the reaction CH2C(CH2)NH2* → CH2C(CH2)NH* + H* on Al-terminated NiAl(100) | RPBE//rev-vdW-DF2 (remark: not checked against measurements) | energy change of the surface reaction, each species adsorbed on its own -0.80 eV
the reaction Mo(NH2)(PF3)4* → Mo(NH2)(PF3)3* + PF3* on Mo/N-terminated β-Mo2N(001) | optB88-vdW//rev-vdW-DF2 (remark: this method puts whole depositions too far uphill) | energy change of the surface reaction, each species adsorbed on its own -0.75 eV
the reaction CH3CHCH2* → CH2CHCH2* + H* on N/Ti-terminated TiN(100) | r²SCAN+rVV10//rev-vdW-DF2 (remark: not checked against measurements) | energy change of the surface reaction, each species adsorbed on its own 0.18 eV
elementary step Si$_2$H$_6$_ad → 2 SiH$_3$_ad on Ru(0001) with a Cl precoverage of 5.9 × 10¹⁴ atoms/cm², periodic surface cell of 1.02 square nanometres | rev-vdW-DF2 (remark: not checked against measurements; an adsorbate has partly split; it may split as it lands) | energy change of the surface reaction, each species adsorbed on its own -0.85 eV
SrTiO$_3$ glass, reaction Ti-O + HCl → Ti-Cl + H-O of one molecule with one Ti-O bond, attack on Ti in one TiO4 unit, breaking a representative 1.8 Å bond to O with 1 Ti and 3 Sr neighbors at 109°, 114° and 124° to that bond | PBE0-D3(BJ) on r²SCAN+rVV10 geometries (remark: the same calculation in r2SCAN+rVV10 missed its lab check on reaction energies; a learned potential made the glass; other bonds change too; the search is unsure in glasses with a metal; the molecule falls apart with no barrier; the attacked bond doesn't fully break; includes a lasting rearrangement of the glass) | E(product) − E(empty glass) − E(free molecule) 0.03 eV
clean Rh(111), reaction AlMe2(OiPr) → AlMe(OiPr)* + Me* (dissociative adsorption), 0.99 nm² simulation cell | RPBE//r²SCAN+rVV10 (remark: not checked against measurements; its electronic state is in doubt; r2SCAN+rVV10's magnetism here may be an artefact) | overall reaction energy, from the separated reactants to the product -0.43 eV | reaction energy at the most stable site found, from separated reactants to product -0.54 eV
Ge(100)-(2×1) passivated with one H per dimer atom (two per dimer), etch step H(g) → H (on its neighbour Ge), with the surface's Ge-Ge parted (the first reaction of H• near the Ge-Ge back bond of (*Ge)2(*GeH)GeH), in-plane supercell area: 1.28 nm2 | r²SCAN+rVV10 (remark: not checked against measurements) | reaction energy ΔE$_r$ from the isolated reactants to the product -1.04 eV
the reaction cyclo[C(CH3)(SiH)CHCHCHCH]* → cyclo[C(CH3)(Si)CHCHCHCH]* + H* on Si-terminated HfSi(210) (axes b < c < a) | optB88-vdW//rev-vdW-DF2 (remark: not checked against measurements) | energy change of the surface reaction, each species adsorbed on its own 0.34 eV
F-covered Ta(110) (7.3 F atoms per nm² on the terrace), etch step *TaF2 + *F → TaF3(g) (the Ta is an adatom, and takes F from the terrace), in-plane supercell area: 1.23 nm2 | rev-vdW-DF2//r²SCAN+rVV10 (remark: not checked against measurements) | ΔE$_{rxn}$ (to adsorbed products) 0.72 eV | ΔE$_r$ to the lowest-energy adsorbed product found 0.49 eV
reaction HfH(cyclo[CCHCHCHCH])Cl* → HfH(cyclo[CCHCHCHCH])* + Cl* on Hf/N-terminated HfN(100) | RPBE//rev-vdW-DF2 (remark: this method puts whole depositions too far uphill) | energy change of the surface reaction, each species adsorbed on its own 0.47 eV
a-SiO$_2$ surface with an areal OH density of 4.1 × 10¹⁴ cm⁻², reaction O-H* + O-SnMe3* → (O)2SnMe2* + CH4 (later ligand exchange; following O-H* + SnMe4 → O-SnMe3* + CH4; the grafted Sn is bonded to one O of the surface), computational cell spanning 1.45 nm^2 | HSE06-D3(BJ)//r²SCAN+rVV10 (remark: not checked against measurements; one patch of a glass that a learned potential made) | reaction energy to separated products at the most favourable site found -0.29 eV
reaction SiH3CH3* → CH3* + SiH3* on Ni/Si-terminated NiSi(111) precovered with 1.9 Me-amd per nm², 1.54 nm² cell, Me-amd: N,N'-dimethylacetamidinate | rev-vdW-DF2 (remark: not checked against measurements; the layer rearranges into a higher form than its reference, and a lower one may exist; the search may have missed a lower arrangement of the layer) | energy change of the surface reaction, each species adsorbed on its own -0.70 eV
the reaction CH3OH* → CH2OH* + H* on Al/Cu-terminated η2-CuAl(001) (axes b < c < a) | r²SCAN+rVV10//rev-vdW-DF2 (remark: not checked against measurements) | energy change of the surface reaction, each species adsorbed on its own 0.03 eV
bond cleavage in CH$_3$CH$_2$I* to yield CH$_3$CHI* and H* on Mo(110) with an acetylacetonate adlayer of 2.3 ligands nm⁻², 1.75 nm² cell, acac: acetylacetonate | optB88-vdW//rev-vdW-DF2 (remark: not checked against measurements; an adsorbed state may be short-lived; the layer has a lower arrangement that the search missed) | energy change of the surface reaction, each species adsorbed on its own 0.25 eV
Si(100)-(2×1), with one OH and one H on each dimer, and every OH on the same side of the row, etch step (*Si)2(*SiH)Si(OH) + HBr(g) → (*Si)2SiBr(OH) + *SiH2 (HBr breaking the Si-Si dimer bond), 1.18 nm² cell | ωB97M-V//r²SCAN+rVV10 with a CCSD(T) cluster correction (remark: not checked against measurements; the surface is metastable, as it has a lower form) | reaction energy ΔE$_r$ from the isolated reactants to the product -1.09 eV
amorphous Si$_3$N$_4$ substrate covered with NH$_2$ at 4.3 per nm² and NH at 4.3 per nm², etch step (*N)2Si(OH)2 + H2O(g) → (*N)Si(OH)3 + *NH (H2O breaking the Si-N back bond; once the site has reacted with 1 H2O), site: Si, initial bonds: O 1.65 Å, O 1.66 Å, N 1.74 Å, N 1.74 Å, bond broken: 1.74 Å, cell area: 1.16 nm² | r²SCAN+rVV10 (remark: not checked against measurements; its edge-sharing tetrahedra may be unusually reactive; one patch of a glass that a learned potential made; one site of one small amorphous model; the surface is metastable, as it has a lower form) | energy of the product state with respect to the non-interacting reactants -0.54 eV
otherwise clean GaAs(001)-c(4×4)β, reaction C(CH3)3* → H* + CH2C(CH3)2(g) (β-hydride elimination; the group's β H atom goes to a surface As atom that is two bonds from its site) at the two atoms of one dimer (As-C(CH3)3 and bare As), central dimer of the block, 1.28 nm² surface cell | RPBE//r²SCAN+rVV10 (remark: not checked against measurements; other bonds change too) | energy change of reaction, final state = separated products 0.32 eV | reaction energy with products still adsorbed 0.51 eV | desorption energy of the volatile product -0.19 eV
the reaction PtO(Cp)* → PtO* + (Cp)* on Pt(111) | optB88-vdW//rev-vdW-DF2 (remark: this method puts whole depositions too far uphill; an adsorbate's ring lies on the surface, and has nearly left its metal) | energy change of the surface reaction, each species adsorbed on its own -0.30 eV
otherwise clean Si(001)-(2×1) surface, reaction GeH3* → GeH2* + H* (decomposition of an adsorbed fragment; the group's H moves to a surface Si atom that is three or more bonds from its site) at the two atoms of one dimer (Si-GeH3 and Ge-H), 2.36 nm² simulation cell | HSE06-D3(BJ)//r²SCAN+rVV10 (remark: not checked against measurements; a bare dimer is flat rather than buckled in some state) | energy change of the reaction 0.45 eV | ΔE$_r$ to the product at the lowest-energy site found -0.97 eV
H loss from cyclo[CH(O)CH$_2$CH$_2$CHCHCH$_2$CH$_2$CH]* to the surface, giving cyclo[CCH(O)CH$_2$CH$_2$CHCHCH$_2$CH$_2$]* + H*, on Ir(100) | optB88-vdW//rev-vdW-DF2 (remark: not checked against measurements) | energy change of the surface reaction, each species adsorbed on its own -0.91 eV
the reaction ScI3* + SiH3* → ScI2* + SiH3I* on Sc/Si-terminated ScSi(010) (axes c < a < b) | RPBE//rev-vdW-DF2 (remark: this method puts whole depositions too far uphill; a pose with a barely broken bond is lower) | energy change of the surface reaction, each species adsorbed on its own 1.65 eV
amorphous Ta2O5 with 4.7 OH per nm², reaction O-H* + O-AlMe2* → (O)2AlMe* + CH4 (later ligand exchange; following O-H* + AlMe3 → O-AlMe2* + CH4; the grafted Al is bonded to one O and one OH of the surface), 1.27 nm² cell | ωB97M-V//r²SCAN+rVV10 (remark: not checked against measurements; one patch of a glass that a learned potential made) | energy change of reaction, final state = separated products -0.02 eV | ΔE$_{rxn}$ (separated products, best site found) -0.77 eV | reaction energy with products still adsorbed -0.28 eV | desorption energy of the volatile product 0.25 eV
the reaction AlH(CH3)2* → AlH(CH3)* + CH3* on Al/Ir-terminated IrAl(110) precovered with 9.8 F per nm², 1.02 nm² cell | rev-vdW-DF2 (remark: this method puts whole depositions too far uphill; the surface itself rearranges; the layer rearranges into a higher form than its reference, and a lower one may exist; an adsorbed state may be short-lived; it may split as it lands; the layer has a lower arrangement that the search missed; the search may have missed a lower arrangement of the layer; may include a further rebuilding of the surface) | energy change of the surface reaction, each species adsorbed on its own -0.43 eV
reaction Si$_3$H$_8$* → SiH$_3$SiH$_2$SiH$_2$* + H* on Si-terminated NbSi$_2$(10$\bar{1}$2) precovered with 7.8 CH$_3$O per nm², periodic surface cell of 1.53 square nanometres | RPBE//rev-vdW-DF2 (remark: not checked against measurements; the surface itself rearranges; an adsorbed state may be short-lived; it may split as it lands; the layer rearranges into a higher form than its reference, and a lower one may exist) | energy change of the surface reaction, each species adsorbed on its own 1.56 eV